formula & case & functional & remark & thermochemical threshold energy at 0 K [eV] \\
\hline
the gas-phase dissociative ionization e⁻ + PhSH → Ph + SH⁺ + 2 e⁻ & parent molecule: benzenethiol & CCSD(T)//ωB97X-D3(BJ) & not checked against measurements & 14.05 \\
SH⁻ + Ti(SH)3 fragmentation channel in DEA to gaseous Ti(SH)4 & - & ωB97M-V//ωB97X-D3(BJ) & not checked against measurements; unsure, as CCSD(T) disagrees & 0.56 \\
gas-phase ion-pair formation e⁻ + Mo(O)MeCl → Mo(O)Me⁺ + Cl⁻ + e⁻ & - & PBE0-D3(BJ)//ωB97X-D3(BJ) & not checked against measurements & 8.67 \\
the gas-phase ion-pair formation e⁻ + AlMe(SMe) → AlMe⁺ + SMe⁻ + e⁻ & - & CCSD(T)//ωB97X-D3(BJ) & not checked against measurements & 8.33 \\
dissociative ionization of gaseous SeOF3 into SeOF2 + F⁺ + 2 e⁻ by electron impact & - & PBE0-D3(BJ)//ωB97X-D3(BJ) & not checked against measurements & 18.37 \\
the gas-phase ion-pair formation e⁻ + TiCl2(NH3) → TiCl(NH3)⁺ + Cl⁻ + e⁻ & - & B2GP-PLYP-D3(BJ)//ωB97X-D3(BJ) & not checked against measurements & 7.49 \\
gas-phase dissociative electron attachment e⁻ + AlMe(NMe2) → AlMe + NMe2⁻ & - & ωB97M-V//ωB97X-D3(BJ) & not checked against measurements & 1.75 \\
gas-phase dissociative electron attachment e⁻ + SiMe3(NMe2) → SiMe3 + NMe2⁻ & - & r2SCAN-D4//ωB97X-D3(BJ) & not checked against measurements & 3.30 \\
CoF2⁻ + NH2⁺ ion-pair channel of gas-phase CoF2(NH2) under electron impact & - & CCSD(T)//ωB97X-D3(BJ) & not checked against measurements; spin-contaminated & 10.95 \\
dissociative electron attachment to gas-phase SeO2Br2 yielding O⁻ and SeOBr2 & - & r2SCAN-D4//ωB97X-D3(BJ) & not checked against measurements & 0.86 \\
electron-induced cleavage of a free V(CF3)Cl3 molecule into neutral VCl3, the CF3⁺ fragment ion and 2 outgoing electrons & - & ωB97M-V//ωB97X-D3(BJ) & not checked against measurements & 10.42 \\
gas-phase ion-pair formation e⁻ + In(iPr)3 → In(iPr)2⁺ + iPr⁻ + e⁻ & - & ωB97M-V//ωB97X-D3(BJ) & not checked against measurements & 8.10 \\
dipolar dissociation (DD) channel e⁻ + SnClI3 → Cl⁻ + [SnI3]⁺ + e⁻ (gas phase) & - & r2SCAN-D4//ωB97X-D3(BJ) & not checked against measurements & 7.50 \\
dissociative ionization of gas-phase IrF3(OH) by electron impact to give IrF2(OH)⁺ + F + 2e⁻ & - & PBE0-D3(BJ)//ωB97X-D3(BJ) & not checked against measurements & 13.51 \\
the gas-phase dissociative electron attachment e⁻ + Ga(NCO)3 → Ga(NCO)2⁻ + NCO & - & PBE0-D3(BJ)//ωB97X-D3(BJ) & not checked against measurements & 1.05 \\
gas-phase dissociative electron attachment e⁻ + Hhfac → CF3C(OH)CC(O)CF3 + H⁻ & parent molecule: hexafluoroacetylacetone (enol) & r2SCAN-D4//ωB97X-D3(BJ) & not checked against measurements & 4.16 \\